[DD-PBE0 on HSE06 geometries] 4H-SiC (P63mc), C on Si's site next to Mg on Si's site, 4H polytype, charge -1, spin 1/2, on the quasi-cubic site of Si and the quasi-cubic site of Si, about C1 symmetry, nucleus: C with 4 Si at 1.88 to 1.90 Å, 2.91 Å from the atom with the most spin: A_iso(¹³C) = 11.2 MHz, ¹³C anisotropic hyperfine parameter b (A∥ = a + 2b) = 4.78 MHz, atomic spin population (Voronoi partitioning) = 0.043 electrons
[r²SCAN on HSE06 geometries] diamond (carbon), Be-O pair (Be_C–O_C), charge +1, spin 1/2, about Cs symmetry, nucleus: C with 3 C at 1.50 to 1.51 Å and 1 Be at 1.75 Å, with the most spin (remark: in a test radical the isotropic part was over 25% off the all-electron value): A_iso(¹³C) = 67.2 MHz, ¹³C anisotropic hyperfine parameter b (A∥ = a + 2b) = 33.0 MHz
[PBEsol on HSE06 geometries] alpha-aluminum oxide (R-3c, rhombohedral), C-Ca pair (C_Al–Ca_Al), charge -3, spin 1/2, about C1 symmetry, nucleus: C with 2 O at 1.41 to 1.46 Å, 1 Al at 2.04 Å and 1 Ca at 2.75 Å, part of the defect and with the most spin: A_iso(¹³C) = 261 MHz, ¹³C anisotropic hyperfine parameter b (A∥ = a + 2b) = 77.8 MHz, atomic spin population (Voronoi partitioning) = 0.694 electrons
[DD-PBE0 on HSE06 geometries] BN (F-43m), C on B's site next to C on N's site, charge +1, spin 1/2, about Cs symmetry, nucleus: C with 1 C at 1.50 Å and 3 N at 1.51 to 1.52 Å, part of the defect, 1.5 Å from the atom with the most spin: A_iso(¹³C) = -16.0 MHz, ¹³C anisotropic hyperfine parameter b (A∥ = a + 2b) = 0.72 MHz, atomic spin population (Voronoi partitioning) = -0.004 electrons
[DD-PBE0 on HSE06 geometries] rutile stannic oxide, C atom occupying an O lattice site (C_O), charge +3, spin 1/2, about C1 symmetry, nucleus: C with 2 O at 1.37 to 1.38 Å and 1 Sn at 2.18 Å, part of the defect and with the most spin (remark: this charge is never the stable one; a lower, rearranged state exists): A_iso(¹³C) = 101 MHz, ¹³C anisotropic hyperfine parameter b (A∥ = a + 2b) = 51.9 MHz, atomic spin population (Voronoi partitioning) = 0.490 electrons